Crystal  Symmetry  Theory  Enthalpy of mixing ΔH$_{mix}$ from the I$\bar{4}$2m end members MgAg$_{2}$SiTe$_{4}$ and MgAg$_{2}$SiS$_{4}$ [meV atom⁻¹]
monoclinic Ag2 Mg1 S2 Si1 Te2  C2  optB88-vdW  9.221